First-principles data

Task: estimate the HISS result for an N vacancy near the interface of Si4O5N2 on Si(001) (0.4 Å into the amorphous Si4O5N2 from interface 1, at a site bonded to 3 Si) (remark: one site in one model; one charge is only metastable; the same calculation in HSE06 missed its lab check).
Answer: transition level above valence band of Si (0/-1) 1.47 eV

Q: What does HISS give for V_N near the Si<sub>3</sub>N<sub>4</sub>/Si(111) interface (4.2 Å into the amorphous Si3N4 from interface 2, at a site bonded to 3 Si) (remark: one site in one model; includes a wider rearrangement of the stack; not converged with the cell's size; the same calculation in HSE06 missed its lab check)?
A: The transition level above valence band of Si (+1/0) is 0.94 eV.

Q: What does HSE06 give for an O vacancy near the interface of Al2O3 on Si(001) (1.4 Å into the amorphous Al2O3 from interface 1, the upper (001) face of Si against Al2O3, at a site bonded to 2 Al + 1 Si) (remark: one site in one model; a nearby site is lower; a lower state of another sort isn't counted; this method missed its lab check)?
A: The transition level above valence band of Si (+1/0) is 0.66 eV, the transition level below conduction band of Si (+1/0) is 0.47 eV, the transition level above valence band of amorphous Al2O3 (+1/0) is 2.96 eV and the transition level below conduction band of amorphous Al2O3 (+1/0) is 2.48 eV.

Task: estimate the r2SCAN result for interstitial H near the interface of SiO2 on Si(001) under 1.5% biaxial tension (8.2 Å into the Si from interface 1, bonded to 2 Si at charge +1, bonded to 1 Si at charge -1) (remark: one site in one model; a metastable level in HSE06; the same calculation in HSE06 missed its lab check).
Answer: transition level above valence band of Si (+1/0) 0.41 eV

Task: estimate the r2SCAN result for a near-interface Si dangling bond with three Si neighbours in HfO<sub>2</sub>/SiO<sub>2</sub>/Si(001) (0.6 Å into the Si from interface 1, the upper (001) face of Si against SiO2) (remark: one site in one model; one charge is only metastable; the same calculation in HSE06 failed its lab check).
Answer: transition level above valence band of Si (+1/0) -0.15 eV

Q: What does r2SCAN give for H_i near the interfaces of the Hf<sub>0.5</sub>Zr<sub>0.5</sub>O<sub>2</sub>/SiO<sub>2</sub>/Si(001) stack (4.8 Å into the amorphous Hf0.5Zr0.5O2 from interface 2, the first interface of SiO2 with Hf0.5Zr0.5O2, bonded to 1 O at charge +1, bonded to 1 Hf + 2 Zr at charge -1) (remark: one site in one model; one charge is only metastable; the same calculation in HSE06 missed its lab check)?
A: The transition level above valence band of Si (+1/-1) is -0.05 eV.

Task: estimate the HISS result for an O vacancy near the interface of HfO2 on Si(001) (3.8 Å into the amorphous HfO2 from interface 1, the upper (001) face of Si against HfO2, at a site bonded to 4 Hf) (remark: one site in one model; one charge is only metastable; not converged with the cell's size; a lower structure may be missing; the same calculation in HSE06 missed its lab check).
Answer: transition level above valence band of Si (+2/+1) 2.29 eV and transition level above valence band of Si (+2/0) 2.20 eV

Task: estimate the HSE06 result for a Si vacancy near the interface of pseudomorphic Si<sub>0.5</sub>Ge<sub>0.5</sub> on Si(001) (4.9 Å into the Si0.5Ge0.5 from interface 1, at a site bonded to 2 Ge + 2 Si) (remark: one site in one model; this method missed its lab check).
Answer: transition level above valence band of Si (-1/-2) 1.11 eV and transition level below conduction band of Si (-1/-2) 0.01 eV